Simulation summary

orthorhombic Sn₈MnLa₄ in Pmm2 | r2SCAN | 5s-projected electron count per Sn site in the occupied bands 1.4 | occupied Sn 5s band center relative to the Fermi level -7.05 eV | 5p-projected electron count per Sn site in the occupied bands 2.7 | occupied Sn 5p band center relative to the Fermi level -2.12 eV
Ta2Nb2Rh in I4/mmm | r2SCAN | avg. Bader vol. (Ta) 16.5 Å³ | avg. Bader vol. (Nb) 16.6 Å³ | avg. Bader vol. (Rh) 19.3 Å³
tetragonal ZnRhNiNb in I-4m2 | r2SCAN | cell volume per atom 13.7 Å^3/atom
monoclinic Rb₄GeSiSe₆ in Cm | r2SCAN | band gap Eg neglecting spin-orbit coupling (r2SCAN) 1.99 eV
hexagonal Al₂Ti₆Ge in P-62m | r2SCAN | formation energy from the elements -0.41 eV atom⁻¹
tetragonal Ag₃Y₂La in P4/mmm | r2SCAN | m(La) 0.09 μB
Cs2Ag2US4 in C2/m | r2SCAN+rVV10 | formation energy from the elements -1.25 eV atom⁻¹
cubic CoBiSe in P2₁3 | r2SCAN | stiffness matrix element C11 214 GPa | stiffness matrix element C12 44.2 GPa | stiffness matrix element C44 62.5 GPa
orthorhombic Ag₂Mg₃Sc in Pmc2₁ | r2SCAN | D(EF) 0.53 per eV per atom
tetragonal Cu₂GdCeO₂Te₂ in P4mm | r2SCAN | cell volume per atom 19.5 Å^3/atom
tetragonal niobium tetrafluoride in I4/mmm | GW (G0W0 from r2SCAN) | calculated Eg^dir 3.38 eV | calculated Eg (with SOC) 3.17 eV | Z factor at the valence band edge 0.72 | quasiparticle weight at the conduction band minimum 0.74
trigonal IrCoAgF₆ in P-31c | r2SCAN+U | magnetic moment 0.00 μB per atom
triclinic IrRbH₂Cl₈ in P-1 | HSE06 | calculated E_gap 1.21 eV
Fr2U3S6 in C2/m | r2SCAN+rVV10 | N_6d(EF) of U in states/(eV·U atom) 0.14 | N_5f(EF) of U in states/(eV·U atom) 0.96 | N_3p(EF) of S in states/(eV·S atom) 0.053
cubic WNiRa₂O₆ in Fm-3m | r2SCAN+U | formation energy from the elements -2.51 eV atom⁻¹
12L-perovskite Ir₃GdBa₄O₁₂ | r2SCAN | formation energy from the elements -2.21 eV atom⁻¹